{"formula": "In4GaAs3Sb2", "sg": "R3m", "xc": "PET-OMAD-S (machine-learned potential)", "formation energy [eV per atom]": -0.1}
{"formula": "AgIrCaBaN", "sg": "Imma", "xc": "DFT-PBEsol", "remark": "without LO-TO splitting", "highest zone-center phonon [cm⁻¹]": 880}
{"formula": "ordered PbCdSe₁.₅Te₀.₅", "sg": "Pm", "xc": "DFT-PBEsol", "mean distance from the Pb site to its 4 nearest neighbours [Å]": 2.963}
{"formula": "ordered LiBa₀.₅Ca₀.₅Bi", "sg": "P3̄m1", "xc": "vdW-DF3-opt2", "volume [Å³ per atom]": 29}
{"formula": "MoPd₈ intermetallic", "sg": "I4/mmm", "xc": "PET-OMat-S (machine-learned potential)", "formation energy [eV per atom]": -0.1}
{"formula": "HfZrCo₂Zn intermetallic", "sg": "Imm2", "case": "uniaxial [010] strain of +1.5%", "xc": "HSE12s", "volume [Å³ per atom]": 15}
{"formula": "Ge2PtSe6", "sg": "C2/m", "xc": "r2SCAN+rVV10", "mean distance from Se to its 3 nearest neighbours [Å]": 2.537}
{"formula": "YLu₃Zr₂P₆ (yttrium lutetium zirconium phosphide)", "sg": "Amm2", "case": "-0.75% (010) biaxial strain", "xc": "DFT-HSE06", "theoretical band gap [eV]": 0.0}
{"formula": "MgCs₂SiS₄", "sg": "I4̄2m", "xc": "DFT-PBEsol", "bulk modulus [GPa]": 26}
{"formula": "HfZrB2", "sg": "Amm2", "xc": "DFT-PBEsol", "density of states within about 0.4 eV of the Fermi level [states/eV per atom]": 0.606, "highest zone-centre vibration of the computed cell [cm⁻¹]": 634.5, "energy of mixing from HfB and ZrB in the Cmcm structure [meV/atom]": 3.783}
{"formula": "Sc₄Ru₃In intermetallic", "sg": "P4/mmm", "xc": "HSE12s", "theoretical band gap [eV]": 0.0}
{"formula": "Li₃MgZn₆Al₂ intermetallic", "sg": "R3m", "xc": "DFT-HSE06", "remark": "doubtful", "energy of mixing from Mg2Zn3Al and Li2Zn3Al in the R-3m structure [meV/atom]": -17.19}
{"formula": "zinc-blende BeSe", "sg": "F4̄3m", "xc": "HSE06+BSE", "refractive index at 589 nm with excitons": 2.628}
{"formula": "ordered Ge₀.₅Si₀.₅O₂", "sg": "Cmmm", "case": "+2% (001) biaxial strain, out-of-plane dimension fixed", "xc": "DFT-HSE06", "theoretical smallest direct gap [eV]": 4.776}
{"formula": "ordered Sn₂.₅Ge₁.₅C", "sg": "R3m", "case": "4 GPa", "xc": "DFT-HSE06", "density of states within about 0.2 eV of the Fermi level [states/eV per atom]": 0.089}
{"formula": "Ba2Lu2O5", "sg": "P4/mmm", "case": "-3% biaxial strain in the (001) plane", "xc": "DFT-HSE06", "theoretical smallest direct gap [eV]": 3.432}
{"formula": "Hg₃As₂BrCl", "sg": "P1", "xc": "r2SCAN+D3(BJ)-ATM+SOC", "volume [Å³ per atom]": 29}
{"formula": "Cu₃Ge (copper germanide)", "sg": "Pm3̄m", "xc": "DFT-r2SCAN", "volume [Å³ per atom]": 12}
{"formula": "NiCu₂Ag₂ intermetallic", "sg": "Cm", "xc": "DFT-r2SCAN", "theoretical band gap [eV]": 0.0}
{"formula": "Ca3Al2Te6", "sg": "R3", "xc": "DFT-r2SCAN", "volume [Å³ per atom]": 38}
{"formula": "AlGeO₃", "sg": "P3̄1m", "xc": "BLYP", "hole mass (harmonic mean over directions) [m_e]": 0.675}
{"formula": "TlHSe", "sg": "Pm", "xc": "rev-vdW-DF2", "hole mass (harmonic mean over directions) [m_e]": 0.232, "shear modulus (Hill average) [GPa]": 4.83, "Young's modulus (Hill average) [GPa]": 13.31, "Poisson's ratio (Hill average)": 0.379}
{"formula": "InGa3Al3Sb7", "sg": "R3m", "xc": "DFT-HSE06", "theoretical band gap [eV]": 0.7}
{"formula": "AuSnSb (gold tin antimonide)", "sg": "P3m1", "xc": "DFT-HSE06", "remark": "without LO-TO splitting", "highest zone-center phonon [cm⁻¹]": 133}
{"formula": "CoAsTe", "sg": "Pmn2₁", "xc": "r2SCAN-L", "theoretical band gap [eV]": 0.0}
{"formula": "TlYGeI₆", "sg": "P312", "xc": "BLYP", "theoretical smallest direct gap [eV]": 2.809}
{"formula": "ordered Mg₀.₂Hg₀.₈S₀.₂Te₀.₈", "sg": "I4̄m2", "case": "1.5 GPa", "xc": "rev-vdW-DF2", "theoretical band gap [eV]": 0.0}
{"formula": "ThNa₂Br₅Cl", "sg": "Cm", "xc": "r2SCAN+D3(BJ)", "formation energy [eV per atom]": -2.1}
{"formula": "VFeCoGa intermetallic", "sg": "F4̄3m", "case": "+0.8% (001) biaxial strain", "xc": "SCAN", "remark": "doubtful", "density of states within about 0.2 eV of the Fermi level [states/eV per atom]": 0.522, "mean Fermi velocity [10⁵ m/s]": 2.110, "spin polarisation near the Fermi level [%]": 77.78, "largest spin moment on one atom [μB]": 0.969}
{"formula": "ordered KNa₀.₅Li₀.₅Te₀.₅Se₀.₅", "sg": "I2₁2₁2₁", "xc": "DFT-r2SCAN", "mean distance from Se to its 4 nearest neighbours [Å]": 2.807}
{"formula": "Ca₂AuAg intermetallic", "sg": "P4/mmm", "xc": "rev-vdW-DF2", "remark": "without LO-TO splitting", "highest zone-center phonon [cm⁻¹]": 196}
{"formula": "ScAgIn₂ intermetallic", "sg": "Fm3̄m", "xc": "HSE03", "longitudinal speed of sound in a polycrystal [km/s]": 3.495, "transverse speed of sound in a polycrystal [km/s]": 1.595, "elastic Debye temperature [K]": 192.4}